DFT results

crystal; symmetry; method; result
tetragonal Ni₁₂P₅; -; r²SCAN; "bare conduction-electron plasma energy Ep 3.18 eV; minimum Drude plasma frequency over polarization directions 2.98 eV; −ε′/ε″ (633 nm) 0.15; solar absorptance of an opaque sample 44 %; T_lum (film thickness 10 nm) 28 %; average imaginary part of the interband relative permittivity (800–2500 nm) 35"
Ca3Au2Ga7; R-3m; r²SCAN; "bare conduction-electron plasma energy Ep 5.41 eV; minimum Drude plasma frequency over polarization directions 4.41 eV; position of the lowest plasmon resonance 12.75 eV; −ε′/ε″ (633 nm) 0.58; solar absorptance of an opaque sample 30 %; T_lum (film thickness 10 nm) 22 %"
Sr-Mg-Rh compound SrMgRh; I4/mmm, tetragonal; r²SCAN; "bare conduction-electron plasma energy Ep 3.41 eV; minimum Drude plasma frequency over polarization directions 2.75 eV; position of the lowest plasmon resonance 6.54 eV; −ε′/ε″ (633 nm) 0.36; solar absorptance of an opaque sample 42 %; T_lum (film thickness 10 nm) 39 %"
Nb-W-Al compound Nb₁₂WAl₃; Pmmm, orthorhombic; r²SCAN; "bare conduction-electron plasma energy Ep 2.98 eV; minimum Drude plasma frequency over polarization directions 2.78 eV; position of the lowest plasmon resonance 20.30 eV; −ε′/ε″ (633 nm) 0.23; solar absorptance of an opaque sample 34 %; T_lum (film thickness 10 nm) 16 %"
Y2Ni2In; P4/mbm; r²SCAN; "bare conduction-electron plasma energy Ep 3.79 eV; minimum Drude plasma frequency over polarization directions 3.42 eV; position of the lowest plasmon resonance 13.40 eV; −ε′/ε″ (633 nm) 0.25; solar absorptance of an opaque sample 38 %; T_lum (film thickness 10 nm) 27 %"
Zr-Ag-Au compound ZrAg₂Au; I-4m2, tetragonal; r²SCAN; "bare conduction-electron plasma energy Ep 4.45 eV; minimum Drude plasma frequency over polarization directions 3.70 eV; position of the lowest plasmon resonance 11.26 eV; −ε′/ε″ (633 nm) 0.19; solar absorptance of an opaque sample 43 %; T_lum (film thickness 10 nm) 36 %"
Ba₂Zn₃Sn₄Ge (barium zinc tin germanide); P-4m2, tetragonal; r²SCAN; "bare conduction-electron plasma energy Ep 4.76 eV; minimum Drude plasma frequency over polarization directions 0.96 eV; position of the lowest plasmon resonance 11.51 eV; solar absorptance of an opaque sample 40 %; T_lum (film thickness 10 nm) 20 %; spectral width of the indefinite-permittivity range 0.32 eV"
Ca₂Pd₅Sb₂ (calcium palladium antimonide); P4/mmm, tetragonal; r²SCAN; "bare conduction-electron plasma energy Ep 4.85 eV; minimum Drude plasma frequency over polarization directions 4.77 eV; position of the lowest plasmon resonance 11.58 eV; −ε′/ε″ (633 nm) 0.10; solar absorptance of an opaque sample 41 %; T_lum (film thickness 10 nm) 30 %"
Dy-Al compound DyAl₂; Fd-3m, cubic; r²SCAN; "bare conduction-electron plasma energy Ep 3.71 eV; position of the lowest plasmon resonance 14.78 eV; solar absorptance of an opaque sample 41 %; T_lum (film thickness 10 nm) 14 %; average imaginary part of the interband relative permittivity (800–2500 nm) 33"
Mg₃Ni₂Si₃ (magnesium nickel silicide); Cmcm, orthorhombic; r²SCAN; "bare conduction-electron plasma energy Ep 4.73 eV; minimum Drude plasma frequency over polarization directions 4.04 eV; position of the lowest plasmon resonance 16.64 eV; −ε′/ε″ (633 nm) 0.21; solar absorptance of an opaque sample 39 %; T_lum (film thickness 10 nm) 29 %"
Sc-Ir-Al compound ScIrAl; Pnma, orthorhombic; r²SCAN; "bare conduction-electron plasma energy Ep 3.15 eV; minimum Drude plasma frequency over polarization directions 2.65 eV; position of the lowest plasmon resonance 18.50 eV; solar absorptance of an opaque sample 48 %; T_lum (film thickness 10 nm) 22 %; spectral width of the indefinite-permittivity range 0.00 eV"
Nb-Cr-Sn compound NbCr₄Sn; F-43m, cubic; r²SCAN; "bare conduction-electron plasma energy Ep 4.38 eV; position of the lowest plasmon resonance 19.38 eV; solar absorptance of an opaque sample 37 %; T_lum (film thickness 10 nm) 12 %; average imaginary part of the interband relative permittivity (800–2500 nm) 41"